Computed values

Task: estimate the HSE06 result for an added Cl atom (bonded to 1 Zn at 2.38 Å, 1 Ga at 2.39 Å and 1 In at 2.49 Å; 3.3 Å into the amorphous InGaZnO4 from the interface) at an O vacancy with added Cl (charge +1; 3.3 Å into the amorphous InGaZnO4 from the interface) in a stack of amorphous InGaZnO₄ with an amorphous SiO₂ overlayer (remark: one small model of the interface; includes a wider rearrangement of the stack).
Answer: ground-state intrinsic atomic orbital (IAO) charge on the chlorine atom -0.26 e

Task: estimate the HSE06 result for an added Cl atom (bonded to 1 Si at 2.01 Å; 4.9 Å into the amorphous SiO2 from the interface) at a Si dangling bond (backed by three O) with added Cl (charge 0; 4.6 Å into the amorphous SiO2 from the interface) in a stack of SiO₂ layer on the (110) surface of silicon (remark: one small model of the interface).
Answer: ground-state intrinsic atomic orbital (IAO) charge on the chlorine atom -0.27 e